Calculated properties

1. Bi2InTaO7 (space group Imma): HSE electronic permittivity 5.56, refractive index 2.36, birefringence 0.044, reflectance below the gap 0.164, electronic polarisability 21.8 Å³ per formula unit
2. Sr3FeO4F (space group I4/mcm): r²SCAN+U and HSE06 highest polar longitudinal frequency 709 cm-1
3. BaMoO3 (space group C222_1): r²SCAN+U and PBEsol+U largest shear thickness coupling k2 0.6 %, largest clamped film e31f 0.31 C/m², largest harvesting figure 0.53 GPa
4. CaInMoF6 (space group P-31c): r²SCAN+U energy above hull 93 meV/atom, density 3.64 g/cm³
5. Nd3Si2S8I (space group C2/c), for T = 300 K: r²SCAN lattice thermal conductivity (a) 0.89 W/(m K), lattice thermal conductivity (b) 1.0 W/(m K), lattice thermal conductivity (c) 1.1 W/(m K)
6. In7AlAs8 (space group F-43m): r²SCAN+rVV10 mean on site force constant (In) 135 N/m, mean on site force constant (Al) 133 N/m, mean on site force constant (As) 155 N/m
7. Ba3MgTaNbO9 (space group P3m1): r²SCAN nearest neighbours (Nb–O) 1.92 Å, nearest neighbours (Ta–O) 1.93 Å, nearest neighbours (Mg–O) 2.11 Å, nearest neighbours (Ba–O) 2.88 Å
8. BaCaP4O12 (space group P2_1/c): r²SCAN mean on site force constant (Ba) 94 N/m, mean on site force constant (Ca) 148 N/m, mean on site force constant (P) 1035 N/m, mean on site force constant (O) 383 N/m
9. Gd6WO12 (space group R-3), at 300 K: r²SCAN lattice thermal conductivity within one 100 nm grain (a) 2.5 W/(m K), lattice thermal conductivity within one 100 nm grain (b) 2.5 W/(m K), lattice thermal conductivity within one 100 nm grain (c) 3.2 W/(m K)
10. BGGSe (BaGa2GeSe6) (space group P1), hole carriers: r²SCAN + SOC highest power factor over relaxation time (300 K) 15 ×10¹⁰ W/(m K² s), highest power factor over relaxation time (600 K) 27 ×10¹⁰ W/(m K² s), highest power factor over relaxation time (900 K) 32 ×10¹⁰ W/(m K² s)
11. yttrium nickel borocarbide (YNi2B2C) (space group I4/mmm): r²SCAN rms displacement at 298 K (C, c) 0.077 Å, rms displacement at 298 K (C, perpendicular to c) 0.072 Å
12. ScAlN2 (space group Pmc21): r²SCAN largest shear thickness coupling k2 50.3 %, largest clamped film e31f 4.33 C/m², largest harvesting figure 88.6 GPa